[r²SCAN+rVV10] antipolar orthorhombic (Pbca) HfO2 with S on 1.56% of the anion sites, stress-free, Hf32O63S cell (remark: not checked against measurements): energy relative to the polar Pca21 phase = -21.5 meV per formula unit
[r²SCAN-D4/SMD//B3LYP-D4] aqueous-phase scission of the silicon–oxygen bond in Si(OH)₂F-OSiH₃ (a molecular model for SiO₂) by HF, 1 M etchant, 4 more waters treated explicitly, associative channel (remark: this method missed its lab check; the change with temperature is unreliable): log10 of the Eyring rate per bond in s⁻¹ (80 °C, 1 mol/L of etchant) = 6.4
[LAK on r²SCAN geometries] low-density amorphous InGaZnO₄ (5.24 g/cm³), In atom (bonded to 4 O; 3.83 Å from the defect) at an O vacancy with one H 2.8 Å away (charge -1; as H on metal; the missing O was bonded to 2 Ga and 2 Zn; the metals nearest to the vacant site are Ga at 1.5 Å, Ga at 1.6 Å, Zn at 2.5 Å, Zn at 2.8 Å and Ga at 3.6 Å) (remark: such values missed their lab check, which had only other elements; a learned potential made the glass; metals trap two of the electrons, and in HSE06 such forms are almost never as stable as charge +1): quadrupole coupling C_Q of ¹¹⁵In = -440 MHz
[BEEF-vdW on rescaled rev-vdW-DF2 geometries] Si-terminated C49-TiSi₂(021) surface with one Si atom 0.3 Å below it replaced by Sc, a shortest, c intermediate, b longest axis (remark: the same calculation in rev-vdW-DF2 missed its lab check on pure metals; the real surface would probably be partly covered by its own adatoms): substitution energy (Sc taken from solid Sc, Si returned to solid Si) = -0.32 eV, segregation energy (from the like site 5.1 Å deep, negative if this site is favored) = -1.69 eV